Calculated properties

vdW-DF2 run on hexagonal Ti₄AuSbN₂ (space group No. 187), Sn dopant on a Sb site, 1 in 4 (remark: doubtful: it includes the strain energy of another functional's geometry) finished: energy of substitution = -0.2 eV